{"compound": "Y2PtNi", "space_group": "P4/mmm", "method": "r²SCAN", "volume per atom [Å³/atom]": 20.2}
{"compound": "Br6 Pb1 Rb1 Tl1", "space_group": "P312", "system": "(11-20)-plane biaxial strain: +0.75%", "method": "DD-r²SCANH", "theoretical minimum direct energy gap [eV]": 3.588}
{"compound": "Au2 Zn1", "space_group": "C2/m", "method": "vdW-DF3-opt1", "density of states within about 0.4 eV of the Fermi energy [states/eV per atom]": 0.270}
{"compound": "In1 Te1", "space_group": "Fm-3m", "system": "-2% axial strain in the [111] direction", "method": "HSE06", "remark": "without LO-TO splitting", "highest phonon wavenumber at q = 0 (without LO–TO splitting) [cm^-1]": 83}
{"compound": "Sn3Pb5O12", "space_group": "P1", "system": "+1% biaxial strain in the (001) plane, other dimensions held", "method": "r²SCAN", "remark": "doubtful", "static εr": 23.9}
{"compound": "Rh2 Ti1", "space_group": "Cmmm", "method": "BLYP", "volume per atom [Å³/atom]": 15.2}
{"compound": "RbBrF", "space_group": "I4/mmm", "method": "r²SCAN", "remark": "without LO-TO splitting", "highest phonon wavenumber at q = 0 (without LO–TO splitting) [cm^-1]": 288}
{"compound": "Al1 Co4 Ge1 In2", "space_group": "Pmmm", "method": "PBEsol+DMFT", "largest lasting magnetic moment of any d shell in the paramagnetic regime [μ_B]": 0.401, "maximum equal-time d-shell moment [μ_B]": 1.397, "quasiparticle mass enhancement 1/Z": 1.738}
{"compound": "Ga1 Ir2 Mg1", "space_group": "P4/mmm", "method": "GGA-PBEsol", "density of states within about 0.2 eV of the Fermi energy [states/eV per atom]": 0.297, "average electron speed at the Fermi level [10⁵ m/s]": 8.222}
{"compound": "Se5 Sn4 Sr1", "space_group": "Immm", "system": "-2% axial strain in the [010] direction", "method": "GGA-PBEsol", "theoretical band gap [eV]": 0.00}
{"compound": "Pd2 Si2 Sr1", "space_group": "I4/mmm", "method": "GGA-PBEsol", "phonon-limited basal-plane resistivity at 300 K [micro-ohm cm]": 24.73, "phonon-induced electrical resistivity in the c direction at 300 K [micro-ohm cm]": 18.20, "electron-phonon coupling constant λ": 0.520, "mean free path of electrons at 300 K [nm]": 5.591}
{"compound": "ordered In₀.₄Ga₀.₂Al₀.₄N", "space_group": "R3m", "method": "GGA-PBEsol", "transverse elastic wave velocity in the polycrystal [km/s]": 3.741, "Debye temperature (elastic) [K]": 534.5}